DFT results

Task: estimate the HSE result for interstitial H near the interface of amorphous La2O3 on amorphous HfO2 (5.2 Å into the amorphous HfO2 from interface 1, bonded to 1 O at charge +1, bonded to 3 Hf at charge -1) (remark: one site in one model; one charge is only metastable; the H stays a proton, with its electrons on the stack's own atoms; this method missed its lab check; includes rebonding).
Answer: vertical transition level relative to the a-La2O3 valence band maximum, q = 0 → +1 3.10 eV, relaxation energy after the vertical transition from charge 0 to +1 1.67 eV and mass-weighted displacement ΔQ between charge states +1 and 0 16.2 amu^½ Å